Calculated properties

Cd$_{2}$SSe (P-4m2, No. 115), under biaxial strain of +1.5% in the (110) plane
functional: DFT-PBE
calculated smallest valence-to-conduction band gap at the same k-point: 0.606 eV